DFT results

We ran HSE06 ΔSCF on r2SCAN+rVV10 geometries on a Hf atom (in HfI2; bonded to 2 I, and to 2 O of the surface) of the adsorbed product of the step O-H* + O-HfI3* → (O)2HfI2* + HI (earlier: HfI4 binds at O-H and loses I as HI) on amorphous SiO2 with 4.1 OH per nm² (coverage 0.69 per nm²) (remark: its lab check passed, but had no case like this; one small patch, and a learned potential made the glass; the surface is metastable, as it has a lower form; its calibration, in a metal, may not carry over; the product may have lower forms; less sure for a transition metal in a compound) and found that its Hf 4f7/2 BE (vs. E_vac of the adsorbate-free surface, one-point calibration to experiment) is 22.93 eV.